Calculated properties

## RuCl4 on NH-precovered Ru(0001) (7.9 NH/nm²), lateral cell area: 1.02 nm²
RPBE//rev-vdW-DF2 results
remark: the same calculation in rev-vdW-DF2 missed its lab check on clean surfaces; it may split as it lands
change in adsorption energy from the clean surface (positive if weaker): 1.86 eV

## CH2 adsorbed on Rh(111) precovered with 2.5 Me-amd per nm², 1.57 nm² cell, Me-amd: N,N'-dimethylacetamidinate
r2SCAN+rVV10//rev-vdW-DF2 results
remark: the same calculation in rev-vdW-DF2 missed its lab check on clean surfaces; the slab's lower magnetic state isn't used; the clean surface's cell may differ in width
change in adsorption energy from the clean surface (positive if weaker): 0.08 eV

## BH3 on Ir(211) in the presence of preadsorbed acac (1.6 ligands/nm²), 1.82 nm² cell, acac: acetylacetonate
r2SCAN+rVV10//rev-vdW-DF2 results
remark: the same calculation in rev-vdW-DF2 missed its lab check on clean surfaces; a bond is so stretched that an adsorbate may be little more than its pieces; an adsorbed state may be short-lived; the layer has a lower arrangement that the search missed; the search may have missed a lower arrangement of the layer; the clean surface was searched harder than the layer; the clean surface's cell may differ in width
change in adsorption energy from the clean surface (positive if weaker): 0.59 eV

## Mo((CH3)3CN)2(N(CH3)2)2 adsorbed on Mo(110) precovered with 24.0 B per nm², lateral cell area: 1.75 nm²
r2SCAN+rVV10//rev-vdW-DF2 results
remark: the same calculation in rev-vdW-DF2 missed its lab check on clean surfaces; the search may have missed a lower arrangement of the layer
change in adsorption energy from the clean surface (positive if weaker): 0.90 eV